Computed values

Compound; Space group; Case; Method; Remark; Quadrupolar coupling constant of ⁹¹Zr [MHz]
monoclinic ZrO2; P21/c; Nb on Zr's site next to interstitial H, charge +1, spin 1/2, about C1 symmetry, nucleus: Zr with 7 O at 2.05 to 2.26 Å, 3.41 Å from the atom with the most spin; PBEsol on HSE06 geometries; not checked against measurements; -25.4
HfZrO4; No. 7; Pt replacing Hf (Pt_Hf), polar orthorhombic phase, Hf and Zr in alternate (001) planes, charge -3, spin 1/2, about C1 symmetry, nucleus: Zr with 7 O at 2.02 to 2.33 Å and 1 Pt at 2.77 Å, 2.77 Å from the atom with the most spin; r2SCAN on HSE06 geometries; "not checked against measurements; this charge is never the stable one"; -33.9